{"compound": "IrNi3Se8", "system": "sheet", "method": "r2SCAN", "work function [eV]": 5.5}
{"compound": "LiInF3 (lithium indium fluoride)", "space_group": "No. 2", "system": "(010) surface plane, 9.5 Å film", "method": "EV93", "work function [eV]": 5.0}
{"compound": "intermetallic La3Y2Au3", "system": "(001)-oriented film, about 11 Å thick (on the ordered crystal's own axes), with Sc for the outermost Y", "method": "r2SCAN", "work function [eV]": 3.0}
{"compound": "Y4NbN5 (yttrium niobium nitride)", "space_group": "No. 79", "system": "(100) surface plane, 11.2 Å film", "method": "HSE06", "work function [eV]": 2.0}
{"compound": "Zr2BiO2 (zirconium bismuth oxide)", "space_group": "No. 139", "system": "(101) surface plane, 10.6 Å film", "method": "r2SCAN", "work function [eV]": 2.6}
{"compound": "Y2SnC", "space_group": "R-3m", "system": "(11-20) surface, 7.2 Å film", "method": "HSE06", "work function [eV]": 2.2}
{"compound": "intermetallic Ta4Nb5", "space_group": "No. 164", "system": "(10-10) surface plane, 16.1 Å film", "method": "r2SCAN+SOC", "work function [eV]": 3.8}
{"compound": "intermetallic HfZrZn4", "space_group": "No. 71", "system": "(100) surface plane, 8.5 Å film", "method": "OFR2", "work function [eV]": 4.4}
{"compound": "intermetallic Ta5Mo2", "system": "(0001)-oriented film, about 13 Å thick ({111} on the underlying cubic axes), with Nb for the outermost Ta", "method": "HSE06", "work function [eV]": 3.5}
{"compound": "intermetallic NbAuAl", "space_group": "No. 107", "system": "(100) surface plane, 8.9 Å film", "method": "HSE06", "work function [eV]": 3.8}
{"compound": "intermetallic Fe4RhPd4", "space_group": "No. 139", "system": "(110) surface plane, 11.2 Å film", "method": "BLYP", "work function [eV]": 3.9}
{"compound": "V2Ti2O7 (vanadium titanium oxide)", "space_group": "No. 2", "system": "(010) surface plane, 10.0 Å film", "method": "PBEsol", "work function [eV]": 5.2}
{"compound": "Nb4N5 (niobium nitride)", "space_group": "No. 87", "system": "(110) surface plane, 14.5 Å film", "method": "PBEsol", "work function [eV]": 3.6}
{"compound": "BaPdAg2", "space_group": "R-3m", "system": "(11-20) surface, 4.6 Å film", "method": "HSE06", "work function [eV]": 2.6}
{"compound": "ZrIn3", "space_group": "I4/mmm", "system": "(100) surface, 10.6 Å film", "method": "PBEsol", "work function [eV]": 4.2}
{"compound": "intermetallic VRu", "system": "(110)-oriented film, about 8 Å thick, with Cu for the outermost Ru", "method": "LDA", "work function [eV]": 4.6}